Simulation summary

crystal, symmetry, system, functional, result
InGaSe3, Cmc21, -, r²SCAN+rVV10, electron mass parallel to the a-axis 0.14 m_e; effective mass of electrons along the crystallographic b axis 0.17 m_e; electron effective mass m_e* along the c direction 0.17 m_e
La₂IrGa, "P2₁/m, no. 11", 193Ir Mössbauer spectrum, DFT (r2SCAN), isomer shift at Ir nuclei with respect to a metallic Ir absorber 2.16 mm/s